First-principles data

At the r²SCAN level, GaVIr2 (P4/mmm) shows a modulus of rigidity (G) of 122 GPa, an E-modulus of 317 GPa, a Poisson ratio (ν) of 0.30, a crystal density of 15.2 g cm⁻³, a bulk modulus of 261 GPa and an A^U of 0.40.
At the r²SCAN level, TbHoCF2 (P3m1) shows an electron effective mass for density of states calculations of 1.4 mₑ, a Nc at room temperature of 4e+19 cm^-3, a splitting between the lowest and second-lowest conduction bands of 3.04 eV, a hole mass of 2.3 mₑ, a DOS effective mass m*_DOS (holes) of 8.2 mₑ and a 300 K effective density of valence-band states NV of 5.9e+20 cm^-3.